r2SCAN+rVV10 run on Ac2SrTe7 (space group #65) finished: width of the transparency window above the lowest plasmon = 0.00 eV, hyperbolic bandwidth = 1.98 eV, chroma in the L*a*b* color space = 43, lightness in CIE L*a*b* colour space = 71, a* value = 16, CIELAB yellow-blue coordinate b* = 40
DFT-r2SCAN run on Li2PdPb (space group F-43m) finished: electrical resistivity at 300 K = 11.6 uOhm cm
DFT (LDA) run on Cd6Au7Ta3 (space group #123) finished: total magnetic moment per atom = 0.00 μB/atom
r2SCAN+rVV10 run on Tb4O3Cl6 (space group #162), temperature: 300 finished: largest principal value of the lattice thermal conductivity tensor at room temperature from r²SCAN with van der Waals interactions = 5.2 W m-1 K-1, average LTC at room temperature excluding isotope scattering, from r2SCAN Boltzmann transport calculations = 3.66 W m-1 K-1, four-phonon (4ph) share of scattering among the phonons responsible for heat transport at room temperature from the Peierls–Boltzmann equation in r2SCAN = 17 %, Λ50 at room temperature (phonon BTE, r2SCAN) = 21.6 nm
phonons alone in r2SCAN, at 300 K run on LiMgPdAl (space group P4/nmm) finished: electron mean free path λ at room temperature (r2SCAN) = 15.7 nm
DFT-r2SCAN run on AlGa2Ti (space group #139) finished: total magnetic moment per atom = 0.00 μB/atom
r2SCAN+rVV10 run on CaMg2Bi2 (space group P-3m1) finished: formation enthalpy = -0.70 eV atom⁻¹
r2SCAN+rVV10 run on NaLi3Sr4As4 (space group P63mc) finished: crystal density = 3.99 g/cc, atomization energy per atom = 3.32 eV atom⁻¹
DFT-HSE06 run on WTiK2O6 (space group #160) finished: calculated minimum direct energy gap = 3.47 eV
G0W0@r2SCAN (with r2SCAN's spin-orbit coupling added) run on AsTe2O6F (space group Pmn21) finished: calculated minimum direct band gap (G0W0+SOC) = 5.15 eV, calculated ΔEg (direct minus fundamental, SOC-corrected G0W0) = 0.00 eV
DFT-r2SCAN run on Rh2BaB2 (space group #139) finished: flat-surface absorptance averaged over the solar spectrum = 58 %, plasmonic figure of merit −ε′/ε″ at 800 nm = 0.00, reflectance R at λ = 800 nm = 39 %, light transmittance τv of a layer of thickness 10 nm under daylight illumination = 39 %, variation of reflectance R with polarisation at 800 nm = 10 points, intermediate principal plasma energy normalized to the largest = 1
r2SCAN, from the optical spectrum run on half-Heusler NbCoSb (space group F-43m) finished: ħω_p (Drude) = 3.02 eV
linear response in PBEsol run on LaMg3 (space group Fm-3m) finished: λe-ph = 0.29
r2SCANh run on SI2 (space group #102) finished: total magnetic moment per atom = 0.00 μB/atom
r2SCAN+rVV10 run on NiHfS2 (space group R3m) finished: formation enthalpy = -1.20 eV atom⁻¹
PET-OMAD, quasi-harmonic to first order (on a structure that the potential relaxed and DFT didn't) run on AlOsSc2 (space group #225) finished: average linear thermal expansion coefficient at room temperature (machine-learning potential) = 9.2 ×10⁻⁶ K⁻¹, MLIP-predicted mean CLTE, 300 K to 1000 K = 9.8 ×10⁻⁶ K⁻¹, thermodynamic Grüneisen parameter at room temperature computed with a machine-learned interatomic potential = 1.55, MLIP-predicted coefficient of thermal expansion αa at room temperature = 9.2 ×10⁻⁶ K⁻¹, b-axis CTE at room temperature (ML potential) = 9.2 ×10⁻⁶ K⁻¹, αc (300 K, MLIP) = 9.2 ×10⁻⁶ K⁻¹